First-principles data

When CdI2-type zirconium ditelluride is calculated with rVV10, the density of states within about 0.4 eV of the Fermi energy is 0.319 states/eV per atom. We ran r²SCAN+D3(BJ)-ATM on the Ca₄AuZn (110) surface [#123] (10.3 Å thick) (remark: doubtful) and found that its density of states within about 0.2 eV of the Fermi energy is 0.912 states/eV per atom. When Ta_Y (site 4 of 4) in Ba₃Y₄O₉ [#146] (doped with 25% tantalum) is calculated with DFT-PBEsol, the unit-cell parameter a is 5.931 Å, the length of lattice vector c is 25.13 Å, the average distance from the impurity site to the 6 nearest atoms is 2.023 Å and the ΔV_atom/V_atom is -4.395 %. We ran HISS on BaY₃Ru [#194] and found that its density of states within about 0.2 eV of the Fermi energy is 0.837 states/eV per atom. We ran TM on V_Y× in CaLa₉Y₂ [#123] (cell size N_atoms = 24) and found that its density of states within about 0.4 eV of the Fermi energy is 1.565 states/eV per atom. When the (010) surface of Sn3GeSi2 [Cm] (8.5 Å film, hydrogen-capped) is calculated with DFT-HSE06, the E_vac − E_VBM is 4.84 eV. We ran HSEsol+SOC on a (001) surface slab of Au₂Cu₃ (roughly 15 Å in thickness, outermost Au sites occupied by Li) (remark: doubtful) and found that its density of states within about 0.2 eV of the Fermi energy is 0.243 states/eV per atom. We ran r²SCAN+D3(BJ) on V_Br× in cesium bromodiiodide [#62] (cell size N_atoms = 32) and found that its net μ_spin per cell is 1 μ_B and its maximum site-projected spin moment is 0.458 μ_B. We ran DFT-HSE06 on the CoPt₃ (110) surface [#47] (4.4 Å thick) (remark: doubtful: it includes the strain energy of another functional's geometry) and found that its surface energy is 1.59 J/m2. We ran DFT-HSE06 on Zn substituting for C in CuBC4N4 [P-43m] (1 in 16) and found that its theoretical largest eigenvalue gap in the neighborhood of the Fermi level is 2.714 eV, its theoretical E_LUMO − E_HOMO is 2.714 eV, its net μ_spin per cell is 2 μ_B and its maximum site-projected spin moment is 1.145 μ_B. We ran DFT-r2SCAN on Ag substituting for Ca in Sr2CaMoO6 [P21/c] (1 in 4) and found that its net μ_spin per cell is 1 μ_B and its maximum site-projected spin moment is 0.441 μ_B. When the Mg₅Pt₃ (101) surface [#140] (4.7 Å thick) is calculated with DFT-HSE06 (remark: doubtful: it includes the strain energy of another functional's geometry), the surface energy is 1.10 J/m2. We ran DFT-PBEsol on Cd₄LaGd₃Pd₈ [#221] and found that its ρ is 10.30 g/cm^3, its average nearest-neighbour interatomic distance is 2.896 Å, its unit-cell parameter a is 6.754 Å, its mean La–neighbor distance (14 nearest neighbors) is 3.152 Å and its mean Gd–neighbor distance (14 nearest neighbors) is 3.108 Å. When the Mg₂GeSi₂O₈ (001) surface [#12] (22.9 Å thick) is calculated with DFT-r2SCAN, the E_vac − E_VBM is 6.90 eV. When F_C (next to 6 Ta) in Ta₃Ti₂V₂C₇ [#166] (doped with 14.3% fluorine) is calculated with DFT-r2SCAN, the density of states within about 0.4 eV of the Fermi energy is 0.391 states/eV per atom. We ran MS0 on CaLa2In9 [P4/mmm] and found that its density of states within about 0.4 eV of the Fermi energy is 0.489 states/eV per atom.